DFT results

Ag₂GeS₃ (010) [Imm2] (11.6 Å thick film) was studied in LDA (remark: doubtful), where its WF equals 5.37 eV.